Calculated properties

| Compound | System | Theory | Distance between the Mo and F atoms whose bond is broken in the reaction [angstrom] | Mo–F Mayer BO (bond cleaved in the reaction) | Distance between the Al and C atoms whose bond is broken in the reaction [angstrom] | Al–C Mayer BO (bond cleaved in the reaction) | Distance between the Mo and C atoms that become bonded in the reaction [angstrom] | Mayer bond order of the Mo–C bond formed in the reaction |
|---|---|---|---|---|---|---|---|---|
| intermediate minimum on the potential energy surface for the gas-phase ligand exchange Mo(CH3)3F3 + Al(CH3)3 → Mo(CH3)4F2 + Al(CH3)2F | spin multiplicity 1, containing both the breaking and the forming bonds | ωB97X-D3(BJ) | 2.21 | 0.29 | 2.16 | 0.47 | 2.42 | 0.65 |